Calculated properties

rev-vdW-DF2 predicts that the dissociation step Mo(NH2)(HF)F2(ad) → Mo(NH2)F2(ad) + HF(ad) on β-Mo2N(001) with mixed Mo/N termination has a r(Mo···F) of the scissile bond in the transition structure of 3.30 Å, a transition-state imaginary-mode wavenumber with immobile slab atoms, sign dropped of 44 cm^-1, a q_ads(TS), net Bader charge of -0.99 e and a zero-point energy contribution to the forward activation barrier of -0.01 eV.

transition-state theory on r²SCAN+rVV10 gives the reaction CH3* + H* → CH4(g) (recombinative desorption) at an atom of a step's edge and a top atom bonded to it (Si-CH3 and C-H) on otherwise hydrogen-terminated 4H-SiC(000-1) surface with steps one bilayer high (2.62 nm² simulation cell) (remark: this method missed its lab check on barriers) a base-10 logarithm of the barrier-crossing rate constant in s⁻¹ at 1100 °C of 1.6, a base-10 logarithm of the barrier-crossing rate constant in s⁻¹ at 1350 °C of 3.4 and a base-10 logarithm of the barrier-crossing rate constant in s⁻¹ at 1600 °C of 4.8.

RPBE ΔSCF on r²SCAN+rVV10 geometries predicts that a surface Ru atom (bonded to 9 Ru, and to C and Ru of the adsorbate; level with the adsorbate-free surface's top heavy atom) beside intact adsorbed (benzene)(1,3-cyclohexadiene)ruthenium on bare Ru(0001) (coverage 0.99 per nm²) (remark: its lab check passed, but had no case like this; partly dissociated, with a bond stretched by over 18%; at best metastable, as a reacted form is lower) has a Ru 3d5/2 core-level binding energy (CLBE, Fermi-level reference, aligned to one measured peak) of 279.75 eV and a binding energy offset of the ruthenium 3d5/2 photoemission peak from the substrate's own peak of -0.25 eV.

LAK on r²SCAN geometries gives an In atom (neighbours O at 2.09, 2.10, 2.11, 2.13, 2.23 and 2.31 Å; nearest metal Ga at 2.99 Å; 2.71 Å from the defect) at interstitial H (charge 0; as H on metal; nearest metals Ga at 1.9 Å, Ga at 2.5 Å, In at 2.7 Å, Ga at 2.7 Å and In at 2.7 Å) in amorphous In-Ga oxide (In:Ga = 1:1) (remark: a learned potential made the glass; the isotropic part lacks core polarization; this form is never the stable one in HSE06) an A_iso(¹¹⁵In) of -64.2 MHz, a principal ¹¹⁵In hyperfine coupling constant of least magnitude of -62.2 MHz, a principal ¹¹⁵In hyperfine coupling constant of intermediate magnitude of -62.7 MHz and a largest-magnitude eigenvalue of the In-115 hyperfine matrix of -67.6 MHz.

ωB97X-D3(BJ) predicts that gaseous SbO(OH)2 (name: dihydroxooxoantimony) has a minimum Sb–O distance between central atom and ligand of 1.933 Å, a longest center-to-ligand Sb–O distance of 1.964 Å, a smallest ∠(O–Sb–O) of 94 degrees and a widest angle at antimony between two Sb–O bonds of 101 degrees.

scalar-relativistic Hartree-Fock gives a pair of neutral Pd and Ir atoms in vacuum (zero of energy at infinitely separated atoms, lowest electronic state obtained) (remark: not checked against measurements) an interaction potential at an internuclear distance of 0.9 Å of 420.8 eV and an interaction potential at an internuclear distance of 1 Å of 255.0 eV.

r²SCAN+rVV10 on rev-vdW-DF2 geometries predicts that an ordered monolayer of the amine C4H11N (R-NH2 → RNH2*, R = butyl) on clean cobalt (0001) surface (1-molecule cell, 4.76 molecules/nm²) (remark: not checked against measurements; uncertain by about 0.2 μB) has a spin moment change Δms of the FM slab on coating of 0.0 μB per molecule.

r²SCAN-D4/SMD//B3LYP-D4 gives Si(SiH3)3-Br + OH⁻ (Si-Br cleavage in water, cluster model of halogen-etched Si) (direct reaction in 1 M etchant without forming an adduct, 3 extra explicit solvent waters) (remark: this method missed its lab check; rough, as its top isn't a saddle) an overall free-energy barrier ΔG‡ (25 °C, largest climb from the reactants or any earlier minimum) of 40.1 kJ mol⁻¹ and a log₁₀(k_TST/s⁻¹) per bond (25 °C, [etchant] = 1 M) of 5.8.